Computed values

formula & symmetry & system & method & remark & result & measured \\
\hline
Ga2In2Se3S & Pm & - & DFT (PBEsol) & doubtful & mean electronic relative permittivity 9.665; long-wavelength refractive index (mean over directions) 3.109 & - \\
Cs2SrZn2Se4 & C2/m & - & DFT (r2SCAN) & - & mean electronic relative permittivity 4.536; long-wavelength refractive index (mean over directions) 2.130 & - \\
PbHg3TeSe3 & Cm & - & DFT (PBEsol) & doubtful & mean electronic relative permittivity 13.59; long-wavelength refractive index (mean over directions) 3.686 & - \\
Ga3InP4 & R3m & - & DFT (PBEsol) & doubtful & mean electronic relative permittivity 10.94; long-wavelength refractive index (mean over directions) 3.308 & - \\
Nb2NaRbO6 & Pm & - & DFT (r2SCAN) & doubtful: the cell's symmetry or starting geometry may have kept it from a lower structure & mean electronic relative permittivity 4.833 & - \\
KSr2O6I & R-3 & +1.5% biaxial strain in the (11-20) plane & r2SCAN+D3(BJ) & doubtful: the cells may differ in a second way, such as a distortion that only some of them made, so their differences needn't come from the stated change & mean electronic relative permittivity 3.068 & - \\
PdSrO3 & Cmcm & - & DFT (PBEsol) & doubtful & mean electronic relative permittivity 9.702; long-wavelength refractive index (mean over directions) 3.115 & - \\
VKOBr3Cl & P1 & +0.75% isotropic strain within the (001) plane & DFT (PBEsol) & doubtful & mean electronic relative permittivity 4.938; long-wavelength refractive index (mean over directions) 2.222 & - \\
Sn2ZnBeN4 & I-4 & - & DFT (PBEsol) & doubtful & mean electronic relative permittivity 8.359; long-wavelength refractive index (mean over directions) 2.891 & - \\
Al4GaP5 & I-4 & +1% biaxial strain in (110), no Poisson relaxation & r2SCAN+D3(BJ) & - & mean electronic relative permittivity 7.740; long-wavelength refractive index (mean over directions) 2.782 & - \\
Be3HgTe4 & P-43m & +1.5% biaxial strain in the (110) plane & DFT-LDA & doubtful & mean electronic relative permittivity 9.243; long-wavelength refractive index (mean over directions) 3.040 & - \\
Y2S3 & C2/c & - & DFT (r2SCAN) & - & mean electronic relative permittivity 5.584; long-wavelength refractive index (mean over directions) 2.363 & Y2S3 (P21/m): refractive index = 2.61 (at 589 nm, only one index listed) \\
PbFCl-type LaSeF & P4/nmm & - & DFT-LDA & doubtful & mean electronic relative permittivity 6.713; long-wavelength refractive index (mean over directions) 2.591 & - \\
RhSrKH6 & F-43m & +3% biaxial strain in (110), no Poisson relaxation & HLE16 & - & mean electronic relative permittivity 3.105; long-wavelength refractive index (mean over directions) 1.762 & - \\
PGaSO6 & P312 & - & DFT (PBEsol) & doubtful & mean electronic relative permittivity 7.484; long-wavelength refractive index (mean over directions) 2.736 & - \\
CdSiPAs & I2_12_12_1 & - & DFT (PBEsol) & doubtful & mean electronic relative permittivity 12.23; long-wavelength refractive index (mean over directions) 3.498 & - \\